Computed values

## Cu [Fm-3m], cleavage through a sheet of Ru on Cu sites in the (111) plane, 4.52 Ru per nm² or 1 per 4 primitive cells of the plane, neutral cell, cut between atomic planes 2.06 Å apart
r2SCAN meta-GGA results
cleavage stress σ at an opening of 0.25 Å (unrelaxed): 21.0 GPa
cleavage stress σ at an opening of 0.45 Å (unrelaxed): 24.8 GPa
cleavage stress σ at an opening of 0.65 Å (unrelaxed): 23.0 GPa
cleavage stress σ at an opening of 0.9 Å (unrelaxed): 19.1 GPa
cleavage stress σ at an opening of 1.4 Å (unrelaxed): 11.1 GPa
cleavage stress σ at an opening of 2.2 Å (unrelaxed): 4.01 GPa

## hydroxylated monoclinic HfO2(-111) surface (2.3 terminal OH/nm², 2.3 bridging OH/nm²), O atom (in C5MoO5; bonded to C; O-C 1.14 Å; one of 2 alike) of the adsorbed product of the step Mo(CO)6 → Mo(CO)5* + CO, surface coverage 0.76 nm⁻²
r2SCAN ΔSCF on r2SCAN+rVV10 geometries results
remark: its lab check passed, but had no case like this; the product may have lower forms
BE(O 1s) relative to E_vac of the surface prior to adsorption (single-line experimental calibration): 538.64 eV
E_B(O 1s) − E_B(substrate O 1s): 3.44 eV
initial-state O 1s chemical shift referenced to the substrate signal: 2.78 eV
final-state contribution to the O 1s core-level shift relative to the substrate peak: 0.66 eV